{"compound": "Hf3NbS8", "space_group": "No. 164", "system": "neutral niobium interstitial (Nb_i), 36-site supercell", "method": "HSE06+D3(BJ)", "remark": "doubtful: the cells may differ in a second way, such as a distortion that only some of them made, so their differences needn't come from the stated change", "D(E) averaged from about 0.4 eV below to about 0.4 eV above EF [states/eV per atom]": 0.108}
{"compound": "HfNiSi3W", "space_group": "No. 6", "method": "DFT-LDA", "D(E) averaged from about 0.4 eV below to about 0.4 eV above EF [states/eV per atom]": 0.445}
{"compound": "Zr4Co7Ge3Si3", "space_group": "R3m", "system": "neutral Zr vacancy (13-fold site), 34-atom cell", "method": "AM05", "remark": "doubtful: the average over energy may be far from the value at the Fermi level itself, and can even change the other way", "D(E) averaged from about 0.4 eV below to about 0.4 eV above EF [states/eV per atom]": 0.559}
{"compound": "NOTi6", "space_group": "No. 148", "system": "neutral nitrogen vacancy (VN), 32-site supercell", "method": "DFT (PBEsol)", "D(E) averaged from about 0.4 eV below to about 0.4 eV above EF [states/eV per atom]": 0.761}
{"compound": "IrNbNi4", "space_group": "No. 216", "system": "neutral niobium vacancy (VNb), 24-site supercell", "method": "DFT (PBEsol)", "D(E) averaged from about 0.4 eV below to about 0.4 eV above EF [states/eV per atom]": 1.424, "spin polarisation near the Fermi level [%]": -13.93, "net spin magnetisation per cell [μ_B]": 4.316, "largest atomic spin magnetic moment [μ_B]": 0.250}
{"compound": "MnPt3Si4Sr2", "space_group": "No. 115", "method": "AM05", "D(E) averaged from about 0.4 eV below to about 0.4 eV above EF [states/eV per atom]": 0.547, "spin polarisation near the Fermi level [%]": -6.74, "largest atomic spin magnetic moment [μ_B]": 2.812}
{"compound": "Cu2ScSi2", "space_group": "No. 139", "method": "DFT (r2SCAN)", "D(E) averaged from about 0.4 eV below to about 0.4 eV above EF [states/eV per atom]": 0.233}
{"compound": "AlAu2Mn", "space_group": "No. 194", "system": "neutral aluminum vacancy (VAl), 32-site supercell", "method": "HISS", "D(E) averaged from about 0.4 eV below to about 0.4 eV above EF [states/eV per atom]": 0.231, "spin polarisation near the Fermi level [%]": -1.84, "net spin magnetisation per cell [μ_B]": 36.6, "largest atomic spin magnetic moment [μ_B]": 4.643}
{"compound": "LaOSn", "space_group": "No. 129", "method": "DFT (r2SCAN)", "D(E) averaged from about 0.4 eV below to about 0.4 eV above EF [states/eV per atom]": 0.240}
{"compound": "Mg9InGa2", "space_group": "P4/mmm", "system": "Ge substituting for Ga, 25% Ge", "method": "HLE17", "D(E) averaged from about 0.4 eV below to about 0.4 eV above EF [states/eV per atom]": 0.389}
{"compound": "ordered Ba0.5Ca0.5N2", "space_group": "No. 5", "system": "neutral calcium interstitial (Ca_i), 24-site supercell", "method": "hybrid DFT (HSE06)", "D(E) averaged from about 0.4 eV below to about 0.4 eV above EF [states/eV per atom]": 0.306}
{"compound": "Co3FeSc4", "space_group": "No. 139", "system": "rhodium on the cobalt site (RhCo) (site 1 of 2), 1-in-12 replacement", "method": "r2SCAN+rVV10", "D(E) averaged from about 0.4 eV below to about 0.4 eV above EF [states/eV per atom]": 0.523}
{"compound": "InAuCuBi", "space_group": "P3m1", "system": "neutral Au vacancy, 36-atom cell", "method": "hybrid DFT (HSE06)", "D(E) averaged from about 0.4 eV below to about 0.4 eV above EF [states/eV per atom]": 0.326}
{"compound": "Ca2Mg3Y", "space_group": "No. 123", "method": "hybrid DFT (HSE06)", "D(E) averaged from about 0.4 eV below to about 0.4 eV above EF [states/eV per atom]": 0.744}
{"compound": "TiAgAl3", "space_group": "R3m", "system": "neutral Al-on-Ti antisite, 35-atom cell", "method": "SOGGA11", "D(E) averaged from about 0.4 eV below to about 0.4 eV above EF [states/eV per atom]": 0.497}
{"compound": "Cu3Pt", "space_group": "No. 221", "system": "chromium on the copper site (CrCu), 1-in-24 replacement", "method": "r2SCAN+rVV10", "D(E) averaged from about 0.4 eV below to about 0.4 eV above EF [states/eV per atom]": 0.433, "spin polarisation near the Fermi level [%]": 14.29, "net spin magnetisation per cell [μ_B]": 3.579, "largest atomic spin magnetic moment [μ_B]": 3.274}